1. Co3 Ni1 (space group Pm-3m, #221), pressurized to 8 GPa: CHGNet 0.3.0 (machine-learned potential) enthalpy relative to the P-6m2 phase 10.49 meV per atom
2. WSe2 (space group P-3m1), at 8 GPa: OFR2 (remark: doubtful: it includes the strain energy of another functional's geometry) enthalpy relative to the P-6m2 phase 173.1 meV per atom